CuTa2O6 [#2], Hf-for-Ta substitution (HfTa), 1 of 8 replaced
functional: r2SCAN+rVV10
remark: not the ground state
total spin magnetic moment of the cell: 3 Bohr magnetons
highest spin magnetic moment among all atomic sites: 0.687 Bohr magnetons

Mg2Ga2Al3 [#12]
functional: PET-MAD-S 1.6 (machine-learned potential)
VRH shear modulus G: 28.54 GPa
aggregate Young's modulus Y (VRH): 74.31 GPa
νH: 0.302
longitudinal sound velocity vl (polycrystalline): 5.367 km/s
vt (polycrystal): 2.859 km/s
ΘD (elastic): 361.0 K

MoSi2-type Ti2Pd, Ru-for-Ti substitution (RuTi), 1 of 18 replaced
functional: PBEsol
energy of substitution: 0.5 eV

HfZr2TiS4O4 [#5]
functional: HSE06
remark: doubtful: two programs disagree under PBEsol
cell length c: 5.220 Å

TiRuIrAl, (110)-cut slab, slab thickness of about 11 Å
functional: HISS
remark: doubtful
electron work function: 4.4 eV

damiaoite (PtIn2), (311)-oriented surface, slab thickness = 7.7 Å
functional: PET-OMat-S (machine-learned potential)
specific surface energy: 0.9 J/m^2

Ni5O8 [C2/m], (100) surface, 13.5 Å film
functional: r2SCAN
remark: not the ground state
electron affinity (EA): 5.0 eV

Rb2TiBrI5 [#107], neutral Ti vacancy defect (VTi), 36-atom supercell, elemental reference states
functional: PBEsol
remark: doubtful: the cell's symmetry or starting geometry may have kept it from a lower structure
formation energy E_f: 4.7 eV